compound, space group, method, result
alpha-MnAs, P63/mmc, r2SCAN, one-dimensional rms displacement of Mn atoms at 298 K 0.088 angstrom; one-dimensional rms displacement of As atoms at 298 K 0.085 angstrom
CoSb2O4, P42/m, r²SCAN+U, one-dimensional rms displacement of Co atoms at 298 K 0.096 angstrom; one-dimensional rms displacement of Sb atoms at 298 K 0.104 angstrom; one-dimensional rms displacement of O atoms at 298 K 0.120 angstrom